Within r2SCAN meta-GGA, Tl2CdSnTe4 (I-42m, no. 121) is found to have a shear modulus of 12 GPa and a Young's modulus of 31 GPa.
Ti3C2N (Immm, no. 71) was studied in r2SCAN meta-GGA, where its logarithmic mean energy of the phonons that couple in r2SCAN equals 45.8 meV, its London penetration depth without defects in r2SCAN equals 43 nm, its coherence length without defects in r2SCAN equals 1265 nm and its product of λ and the phonons' mean square energy in r2SCAN equals 1125 meV².
Within r2SCAN, intrinsic part, bands filled at 300 K, Sc6MgIr5 (Immm, no. 71) is found to have a spin Hall conductivity in r2SCAN with the spin along its own flow of 84 ħ/e S/cm and a spin Hall conductivity in r2SCAN of 69 ħ/e S/cm.
Within r2SCAN meta-GGA, Pt5ZnGe (P4/mmm, no. 123) is found to have a bulk modulus of 215 GPa.
CuAu-ordered CuGaTe2 (112) was studied in r2SCAN meta-GGA, where its ionization potential equals 4.78 eV.
Within a fit to the RPA's screening (on r2SCAN's bands), Cu2Ga2Te3S (C2, no. 5) is found to have an inverse range of the screening of 1.20 Å⁻¹.
Within r2SCAN meta-GGA, TaMo4 (121) (I4/m, no. 87) is found to have a surface energy of 3.33 J/m².
Ag6BiF12 (R-3, no. 148) was studied in r2SCAN meta-GGA, where its net moment equals 0.16 μB per atom.